When CsLuCdTe3 in Cmcm is calculated with r2SCAN+rVV10, the density is 6.16 g/cm³, the energy above competing phases is -13 meV/atom and the cohesive energy is 3.61 eV/atom. Experiment gives it a density of 6.106 g/cm³ (orthorhombic, X-ray density).
When GaTeF in Pnnm is calculated with r2SCAN+rVV10, the density is 5.23 g/cm³, the energy above competing phases is 98 meV/atom and the cohesive energy is 3.56 eV/atom.
We ran r2SCAN+rVV10 on CsMgAuTe2 in I-4m2 and found that its density is 6.33 g/cm³, its energy above competing phases is 24 meV/atom and its cohesive energy is 3.16 eV/atom.
When Th2N2Se in P-3m1 is calculated with r2SCAN, the density is 9.32 g/cm³, the energy above competing phases is -305 meV/atom and the cohesive energy is 7.00 eV/atom. As measured, it has a density of 9.43 g/cm³ (Ce2O2S type, X-ray density, X-ray diffraction).
When Mo2Ag5Zn13 in R-3m is calculated with r2SCAN, the density is 8.85 g/cm³, the cohesive energy is 2.25 eV/atom and the states at Fermi level is 0.263 per eV per atom.
When ZnV2MoO9 in P4/n is calculated with r2SCAN, the density is 3.69 g/cm³, the energy above competing phases is 74 meV/atom and the cohesive energy is 5.41 eV/atom.
We ran r2SCAN+rVV10 on inverse perovskite LiSrH3 in Pm-3m and found that its density is 3.00 g/cm³, its energy above competing phases is -27 meV/atom and its cohesive energy is 2.75 eV/atom. Measurements on it find a density of 2.877 g/cm³ (perovskite, X-ray powder diffraction).
When Rb2MnVBr6 in P21/c is calculated with r2SCAN+U+rVV10, the density is 4.27 g/cm³ and the energy above competing phases is 36 meV/atom.
When Pt2ZrIn in P63/mmc is calculated with r2SCAN, the density is 13.21 g/cm³, the energy above competing phases is 10 meV/atom, the cohesive energy is 5.82 eV/atom and the states at Fermi level is 0.52 per eV per atom.
When LiAl5 in Cmmm is calculated with r2SCAN, the density is 2.45 g/cm³, the energy above competing phases is 30 meV/atom, the cohesive energy is 3.29 eV/atom and the states at Fermi level is 0.38 per eV per atom.
When Y2GeSi2 in Immm is calculated with r2SCAN, the density is 4.91 g/cm³, the energy above competing phases is 49 meV/atom, the cohesive energy is 5.03 eV/atom and the states at Fermi level is 0.25 per eV per atom.
We ran r2SCAN+D4 on LiAu2PS4 in I222 and found that its density is 4.88 g/cm³.
We ran r2SCAN on BaPt2 in P6/mmm and found that its density is 11.28 g/cm³, its energy above competing phases is 17 meV/atom, its cohesive energy is 5.31 eV/atom and its states at Fermi level is 0.11 per eV per atom.
We ran r2SCAN on BaPdB2O5 in C2 and found that its density is 4.60 g/cm³, its energy above competing phases is 85 meV/atom and its cohesive energy is 5.93 eV/atom.
When K2P2O5 in P-1 is calculated with r2SCAN, the density is 2.39 g/cm³, the energy above competing phases is 58 meV/atom and the cohesive energy is 4.81 eV/atom.
We ran r2SCAN on GaAl2Ge3 in P2/m and found that its density is 5.36 g/cm³, its energy above competing phases is 318 meV/atom, its cohesive energy is 3.29 eV/atom and its states at Fermi level is 0.40 per eV per atom.
When Pb2BiCl in P63/mmc is calculated with r2SCAN+rVV10, the density is 8.47 g/cm³, the energy above competing phases is 74 meV/atom, the cohesive energy is 2.99 eV/atom and the states at Fermi level is 0.05 per eV per atom.
When LiPbPO4 in Cc is calculated with PBEsol, the density is 5.49 g/cm³.
When ScGaO3 in P63/mmc is calculated with r2SCAN, the density is 4.92 g/cm³, the energy above competing phases is 14 meV/atom and the cohesive energy is 6.04 eV/atom.
We ran r2SCAN+rVV10 on Tb5O4I3Cl4 in P3 and found that its density is 5.45 g/cm³ and its energy above competing phases is 36 meV/atom.
We ran r2SCAN+D4 on ScSI in Pmmn and found that its density is 3.77 g/cm³ and its energy above competing phases is -13 meV/atom.
We ran HSE06+D3 on CdIn2Se4 in P3m1 and found that its density is 5.83 g/cm³ and its energy above competing phases is 88 meV/atom. Experiment gives CdIn2Se4 (tetragonal pseudocubic, P-42m) a density of 5.54 g/cm³.
We ran r2SCAN on HgSbF4 in P1 and found that its density is 5.67 g/cm³ and its cohesive energy is 3.16 eV/atom.
When Cs2TaO3F in Cmmm is calculated with r2SCAN+rVV10, the density is 6.77 g/cm³ and the cohesive energy is 5.58 eV/atom.